Calculated properties

With r2SCAN+SOC, we obtain for SrCu2PbSb2 in P-3m1 a volume of 25.5 Å³ per atom.

Calculations on Mn3Fe4Co in P2/m with MEAM (force field) yield a volume of 11.8 Å³ per atom.

With DFT-LDA, we obtain for MgNSe3 in R-3 a calculated band gap of 0.00 eV.

With TASK, we obtain for NaCuIn2Se4 in Fmm2 a median energy of the optical transitions of 5.319 eV.

Calculations on CuMoSe4 in P-1 with HSE yield a calculated band gap of 0.00 eV.

With GW (G₀W₀@r2SCAN), we obtain for KBaP in F-43m (-2.4% biaxial strain in the (110) plane) a calculated smallest direct gap of 2.205 eV.

With HSE, we obtain for MnCo2InN in P4/mmm ([001] axis strained uniaxially by +1.6%) a magnetic moment of 1.15 μB per atom.

Calculations on TiCoPtAl in P4_222 with HSE yield a calculated band gap of 0.00 eV.

Calculations on Al2PN in Amm2 with mTASK yield a calculated smallest direct gap of 1.177 eV.

Calculations on Gd2Ni8SnGe in Immm with HSE yield a magnetic moment of 1.36 μB per atom.

With r2SCAN+SOC, we obtain for Cs2RbIrO6 in Fm-3m a calculated band gap of 0.59 eV.

Calculations on RhCo3Ni2 in Amm2 with r²SCAN yield a density of states within about 0.2 eV of the Fermi level of 0.823 states/eV per atom, a spin polarisation near the Fermi level of -64.22 %, a shear modulus (Hill average) of 94.31 GPa, a Young's modulus (Hill average) of 248.5 GPa, a largest spin moment on one atom of 2.037 μB and a Poisson's ratio (Hill average) of 0.318.

Calculations on TaCoNi2Si5 in Imm2 with r²SCAN yield a density of 6.749 g/cm³, a mean distance to the nearest neighbour of 2.337 Å, a lattice constant a of 3.841 Å, a lattice constant b of 3.850 Å, a lattice constant c of 16.56 Å and a mean distance from the Ta site to its 10 nearest neighbours of 2.613 Å.

Calculations on RuFeCoGa in P4/nmm with GGA-PBEsol yield a density of 9.800 g/cm³ and a mean distance to the nearest neighbour of 2.480 Å.

With PBEsol+D3, we obtain for Cu2Al3 in P-3m1 (+1.6% (10-10) biaxial strain) a density of states within about 0.2 eV of the Fermi level of 0.276 states/eV per atom.

With rev-vdW-DF2, we obtain for Hf2ZrTiSe8 in C2/m a density of states within about 0.4 eV of the Fermi level of 0.195 states/eV per atom.

Calculations on CdHgZn2S4 in I-42m ([001] axis strained uniaxially by -1%) with HSE yield a calculated band gap of 2.06 eV.

Calculations on Cr3Ni2 in P4/mmm with r²SCAN (remark: doubtful) yield a magnetic moment of 1.60 μB per atom.

Calculations on MnNiV2O7 in C2 (-1.5% uniaxial strain along [001]) with GGA-PBEsol (remark: not the ground state) yield a volume of 11.6 Å³ per atom.

With GGA-PBEsol, we obtain for Ba2ZrGeO6 in P4/mmm (ordered, space group P4/mmm, 67% unlike pairs) an energy relative to the Fm-3m order of 29.29 meV/atom.

With r2SCAN+D3(BJ)-ATM, we obtain for C4H6N4O3S2 in P-1 an electron effective mass of 3.05 electron masses.

With GGA-PBEsol, we obtain for CoPd4In3 in P2/m (+1.6% (001) biaxial strain) a volume of 16.1 Å³ per atom.

Experimentally, unstrained ZnSe (F-43m) has an electron mass of 0.137 m_e (bare mass, polaron effect removed, cyclotron resonance). With HSE, we obtain for wurtzite ZnSe (+3% [11-20] uniaxial strain, lateral dimensions fixed) an electron effective mass of 0.13 electron masses.

Calculations on Ca2Ni3As in R-3m ([0001]–[11-20] shear strain: +2.4%) with PBEsol+DMFT yield a largest lasting moment of a d shell in the paramagnet of 0.074 μB, a largest instantaneous moment of a d shell of 0.940 μB and a mass enhancement of the quasiparticles of 1.261.